Calculated properties

Calculations on a neutral Pd vacancy (next to 3 La and 6 Sn) in LaPdSn in P31m (27-atom cell) with PBEsol yield a density of states within about 0.4 eV of the Fermi level of 0.479 states/eV per atom.